Computed values

We ran r²SCAN+rVV10 on Cr1 Mn2 Te6 V1 (R3, #146) and found that its average QTAIM charge of Mn is 0.93 e, its average QTAIM charge of Cr is 0.99 e, its average QTAIM charge of V is 1.12 e and its average QTAIM charge of Te is -0.66 e.
When huntite-type neodymium ferroborate is calculated with r²SCAN+U, the average QTAIM charge of Nd is 2.30 e, the average QTAIM charge of Fe is 2.02 e, the average QTAIM charge of B is 2.42 e and the average QTAIM charge of O is -1.51 e.
When Co1 Ni1 Se4 (C2/m, #12) is calculated with r²SCAN+rVV10, the average QTAIM charge of Ni is 0.47 e, the average QTAIM charge of Co is 0.53 e and the average QTAIM charge of Se is -0.25 e.
We ran r2SCAN on Ba1 Pd3 Sb2 (C2/m, #12) and found that its average QTAIM charge of Ba is 1.30 e, its average QTAIM charge of Pd is -0.40 e and its average QTAIM charge of Sb is -0.05 e.
We ran r2SCAN on Ag2 La1 Zn3 (P6/mmm, #191) and found that its average QTAIM charge of La is 1.47 e, its average QTAIM charge of Ag is -0.55 e and its average QTAIM charge of Zn is -0.12 e.
We ran r2SCAN on Co3 Ti4 W1 (P4/mmm, #123) and found that its average QTAIM charge of Ti is 1.28 e, its average QTAIM charge of W is -1.28 e and its average QTAIM charge of Co is -1.27 e.
We ran r2SCAN on SrNbGe3 (P63/mmc) and found that its average QTAIM charge of Sr is 1.37 e, its average QTAIM charge of Nb is 0.89 e and its average QTAIM charge of Ge is -0.75 e.
When Am1 Cl4 (P$\bar{1}$, #2) is calculated with r²SCAN+rVV10, the average QTAIM charge of Am is 2.01 e and the average QTAIM charge of Cl is -0.50 e.
We ran r²SCAN+rVV10 on P1 Se4 Sn5 (I4/mmm, #139) and found that its average QTAIM charge of Sn is 0.90 e, its average QTAIM charge of P is -0.96 e and its average QTAIM charge of Se is -0.89 e.
We ran r²SCAN+rVV10 on Cl7 Cs3 Sb1 (P4/mbm, #127) and found that its average QTAIM charge of Cs is 0.88 e, its average QTAIM charge of Sb is 1.96 e and its average QTAIM charge of Cl is -0.66 e.
When Bi2 K3 Se6 Tl1 (C2/m, #12) is calculated with r²SCAN+rVV10, the average QTAIM charge of K is 0.79 e, the average QTAIM charge of Tl is 0.88 e, the average QTAIM charge of Bi is 1.19 e and the average QTAIM charge of Se is -0.94 e.
When Cs1 I6 Sc1 V1 (P312, #149) is calculated with r²SCAN+U+rVV10, the average QTAIM charge of Cs is 0.85 e, the average QTAIM charge of Sc is 1.82 e, the average QTAIM charge of V is 1.24 e and the average QTAIM charge of I is -0.65 e.
We ran r2SCAN on Au2 Mg3 Pd1 (P4/mmm, #123) and found that its average QTAIM charge of Mg is 1.61 e, its average QTAIM charge of Pd is -1.63 e and its average QTAIM charge of Au is -1.59 e.
We ran r2SCAN on F9 Li1 Te2 (P$\bar{1}$, #2) and found that its average QTAIM charge of Li is 0.93 e, its average QTAIM charge of Te is 2.80 e and its average QTAIM charge of F is -0.72 e.
We ran r2SCAN on Co1 Hf1 Mg1 Pt1 (F$\bar{4}$3m, #216) and found that its average QTAIM charge of Mg is 1.60 e, its average QTAIM charge of Hf is 1.65 e, its average QTAIM charge of Co is -0.79 e and its average QTAIM charge of Pt is -2.45 e.
We ran r2SCAN on Mn3Pt (P63/mmc) and found that its average QTAIM charge of Mn is 0.54 e and its average QTAIM charge of Pt is -1.63 e.
When TiRu6Ga5 (Cmmm) is calculated with r2SCAN, the average QTAIM charge of Ti is 1.50 e, the average QTAIM charge of Ru is -0.65 e and the average QTAIM charge of Ga is 0.48 e.
When B5 Cu1 Lu1 O10 (Ibam, #72) is calculated with r²SCAN+U, the average QTAIM charge of Lu is 2.32 e, the average QTAIM charge of Cu is 1.29 e, the average QTAIM charge of B is 2.44 e and the average QTAIM charge of O is -1.58 e.
When Ga1 La1 N1 Ni1 (P4/nmm, #129) is calculated with r2SCAN, the average QTAIM charge of La is 1.78 e, the average QTAIM charge of Ni is -0.34 e, the average QTAIM charge of Ga is 0.29 e and the average QTAIM charge of N is -1.73 e.
When Mn2 O12 Ru1 Sr6 (C2/m, #12) is calculated with r²SCAN+U, the average QTAIM charge of Sr is 1.60 e, the average QTAIM charge of Mn is 1.90 e, the average QTAIM charge of Ru is 2.07 e and the average QTAIM charge of O is -1.29 e.
We ran r2SCAN on TlCaP3O9 (P-6c2) and found that its average QTAIM charge of Tl is 0.87 e, its average QTAIM charge of Ca is 1.69 e, its average QTAIM charge of P is 3.88 e and its average QTAIM charge of O is -1.58 e.
We ran r2SCAN on Cr1 Ni1 Ru3 (P2$_{1}$/m, #11) and found that its average QTAIM charge of Cr is 0.86 e, its average QTAIM charge of Ni is -0.09 e and its average QTAIM charge of Ru is -0.26 e.
When Au5 Cu5 In2 (C2/m, #12) is calculated with r2SCAN, the average QTAIM charge of Cu is 0.21 e, the average QTAIM charge of Au is -0.53 e and the average QTAIM charge of In is 0.78 e.
We ran r2SCAN on Ca3 Ga1 In3 (C2/m, #12) and found that its average QTAIM charge of Ca is 1.35 e, its average QTAIM charge of In is -1.07 e and its average QTAIM charge of Ga is -0.86 e.